According to r²SCAN, an In atom (bonded to 6 O at 2.11 to 2.39 Å) in amorphous InGaZnO4 generated with a cooling rate of 3 K/ps (pristine structure from quench run 7) (remark: such values missed their lab check, which had only other elements; a learned potential made the glass) has a quadrupole coupling C_Q of ¹¹⁵In of 244 MHz and a field-gradient asymmetry η of 0.26.